* tetragonal LaAlSi in I-4m2: r2SCAN interband ε2 (0.5 eV) 68, interband ε2 (0.75 eV) 49, interband ε2 (1 eV) 33, interband ε2 (1.25 eV) 29, interband ε2 (1.5 eV) 24, interband ε2 (2 eV) 15
* orthorhombic La3Mg4Ge4 in Immm: r2SCAN magnetic moment 0.0 μB per atom
* monoclinic silver nitrite in C2: r2SCAN+rVV10 hole mass (along b) 1.1 m_e, hole mass (at 13° from the normal to the ab plane) 1.5 m_e, hole mass (at 13° from a) 2.4 m_e
* hexagonal Ta2VFe3 in P63/mmc: r2SCAN volume 14 Å³ per atom
* trigonal CsKPbCl6 in P312: r2SCAN+rVV10 shifted to the HSE06 gap refractive index at long wavelengths 1.67, electronic permittivity 2.80, refractive index at 589 nm 1.73, birefringence at long wavelengths 0.005, birefringence at 589 nm 0.003, Abbe number 15
* hexagonal Y6GaSn2 in P-62m: r2SCAN states at Fermi level with spin-orbit coupling 0.41 per eV per atom
* orthorhombic niobium oxynitride in Fdd2: r2SCAN mean Bader charge (Nb) 2.67 e, mean Bader charge (O) -1.20 e, mean Bader charge (N) -1.47 e
* orthorhombic RbTlBe2F6 in Imma: r2SCAN nearest neighbours (Be–F) 1.50 Å, nearest neighbours (Tl–F) 2.76 Å, nearest neighbours (Rb–F) 2.90 Å
* orthorhombic Ca4Ta2O9 in Pbcn: r2SCAN mean Bader basin volume (Ca) 11.9 Å³, mean Bader basin volume (Ta) 9.5 Å³, mean Bader basin volume (O) 15.2 Å³
* rhombohedral Sc4MgAgIn2 in R-3m: r2SCAN nearest neighbours (Sc–Ag) 2.92 Å, nearest neighbours (Sc–In) 2.98 Å, nearest neighbours (Sc–Mg) 3.09 Å
* cubic Cs2RbCaF6 in Fm-3m: r2SCAN magnetisation 0.053 T, spin polarisation at Fermi level -100 %
* hexagonal Mg2MnNi3 in P63/mmc: r2SCAN bulk modulus 118 GPa
* rhombohedral Rb3La3PaS8 in R-3m: r2SCAN+rVV10 field gradient Vzz (Rb) -4.70 ×10²¹ V/m², field gradient's asymmetry (Rb) 0.18, quadrupole coupling size (Rb) 15.2 MHz, highest NQR line (Rb) 7.63 MHz, field gradient Vzz (La) 8.13 ×10²¹ V/m², field gradient's asymmetry (La) 0.21
* AuCu3-type UGe3 in Pm-3m: r2SCAN interband ε2 (3 eV) 18, interband ε2 (5 eV) 11
* monoclinic NaNS2O4F2 in P21/c: r2SCAN shifted to the HSE06 gap onset of direct absorption at 1 per μm 8.39 eV, calculated onset above band gap 0.74 eV, onset of direct absorption at 10 per μm 8.44 eV, direct absorption at 589 nm 0.00 per μm, efficiency of an ideal solar cell 0.5 μm thick by direct absorption 0.0 %
* orthorhombic TeSO4 in Ima2: GW (G0W0@r2SCAN) calculated band gap 5.2 eV